Ca$_2$Pd$_3$AlSi$_4$ (P-4m2) was studied in r2SCAN, where its mean net atomic charge of Ca from Bader analysis equals 1.40 e, its mean net atomic charge of Pd from Bader analysis equals -1.18 e, its mean net atomic charge of Al from Bader analysis equals 1.76 e and its mean net atomic charge of Si from Bader analysis equals -0.26 e.
Within r2SCAN+U+rVV10, C$_4$H$_{20}$MnN$_4$O$_{18}$V$_6$ (P-1) is found to have a dE_g/dP of -64.4 meV/GPa, a computed V(dE_g/dV) of 2.13 eV, a computed derivative of the smallest direct gap with respect to ln V of 1.65 eV, a logarithmic derivative of the magnetic moment with respect to volume of -0.10 and a B of 33.0 GPa.